crystal  case  functional  remark  result
amorphous InZnO_x (In/Zn = 1/2)  O atom (bonded to 4 Zn at 1.92 to 2.01 Å), pristine, quenched model 2  r²SCAN with semicore states  such values missed their lab check; a learned potential made the glass  ¹⁷O quadrupolar coupling constant C_Q 2.23 MHz
Fe(CN)3(H2O)3(aq) + CN⁻ = Fe(CN)4(H2O)2⁻ + H2O  ligand, in any protonation state: cyanide  r²SCAN-D4/SMD//B3LYP-D4 with 12 explicit outer waters  the same calculation in ωB97M-V/SMD missed its lab check; the method's mean absolute error on like measurements is 1.9 log units  log10 of the complex formation constant at 25 °C 9.8
He + La system (two neutral atoms in free space)  spin-polarized (unrestricted), lowest state found  scalar-relativistic MP2  unlike r2SCAN's  net number of unpaired electrons at 0.1 Å 3; net number of unpaired electrons at 0.15 Å 1; net number of unpaired electrons at 0.2 Å 1; net number of unpaired electrons at 0.3 Å 1; net number of unpaired electrons at 0.5 Å 1; net number of unpaired electrons at 1.5 Å 1
Ca,Nb-codoped polar orthorhombic HfO2 (Pca2₁) with 3.12% Ca and 6.25% Nb on the cation sites  no applied stress, one SQS realization with cell contents Hf29Nb2CaO64  LDA  not checked against measurements  Hill average of the bulk modulus, KH 231 GPa; arithmetic mean of the Voigt and Reuss shear moduli 117 GPa